DFT results

r2SCAN molecular dynamics gives the recoil ejection of N from the surface of GaN(0001), with three F for every four top Ga atoms (kick along the outward normal to the N atom, which has 4 N-Ga bonds to the surface and lies 2.34 Å below the highest atom, 1.05 nm² cell at 0 K, one trajectory after a recoil of 11.44 eV) an atomic-sphere magnetic moment of the N at t = 4.37 fs of 0.00 μB, an atomic-sphere magnetic moment of the N at t = 9.12 fs of 0.00 μB, an atomic-sphere magnetic moment of the N at t = 13.68 fs of 0.11 μB, an atomic-sphere magnetic moment of the N at t = 20.43 fs of 0.99 μB, an atomic-sphere magnetic moment of the N at t = 29.15 fs of 1.40 μB and an atomic-sphere magnetic moment of the N at t = 40.68 fs of 1.71 μB.